1. Ta3Nb4Sn (P4/mmm): r2SCAN occupation n_5d per Ta atom 4.0, occupied Ta 5d band center relative to the Fermi level -1.69 eV, occupation n_4d per Nb atom 4.3, occupied Nb 4d band center relative to the Fermi level -1.83 eV, occupation n_5s per Sn atom 1.2, occupied Sn 5s band center relative to the Fermi level -8.42 eV
2. Cu<sub>3</sub>Mg<sub>2</sub> (Cmce, no. 64): r2SCAN occupation n_3d per Cu atom 9.8, occupied Cu 3d band center relative to the Fermi level -3.21 eV
3. VScLa<sub>2</sub>S<sub>6</sub> (P2<sub>1</sub>/c, no. 14): r2SCAN occupation n_5d per La atom 1.7, occupation n_4f per La atom 0.2, occupied La 4f band centre relative to the VBM -2.00 eV, occupation n_3d per Sc atom 1.6, occupation n_3d per V atom 3.6, occupied V 3d band centre relative to the VBM -1.97 eV
4. AuCu<sub>4</sub>Er (F-43m, no. 216): r2SCAN occupation n_5d per Er atom 2.6, occupied Er 5d band center relative to the Fermi level -2.98 eV, occupation n_3d per Cu atom 9.7, occupied Cu 3d band center relative to the Fermi level -3.09 eV, occupation n_5d per Au atom 9.6, occupied Au 5d band center relative to the Fermi level -4.90 eV
5. CaZnS<sub>2</sub>O<sub>8</sub> (C2/m, no. 12): r2SCAN occupation n_3d per Zn atom 10, occupied Zn 3d band centre relative to the VBM -3.86 eV, occupation n_3p per S atom 1.2, occupied S 3p band centre relative to the VBM -6.23 eV, occupation n_2p per O atom 5.0, occupied O 2p band centre relative to the VBM -3.02 eV
6. C6H20CuNiO16 (P-1): r2SCAN+U+rVV10 occupation n_2p per C atom 2.2, occupied C 2p band centre relative to the VBM -6.23 eV, occupation n_2p per O atom 4.9, occupied O 2p band centre relative to the VBM -4.61 eV
7. Pd<sub>6</sub>Mg<sub>8</sub>Sc (R-3, no. 148): r2SCAN occupation n_3d per Sc atom 1.8, occupied Sc 3d band center relative to the Fermi level -2.48 eV, occupation n_4d per Pd atom 9.6, occupied Pd 4d band center relative to the Fermi level -3.28 eV
8. CsScIn2Br6 (P21/c): r2SCAN+rVV10 occupation n_4p per Br atom 5.4, occupied Br 4p band centre relative to the VBM -2.72 eV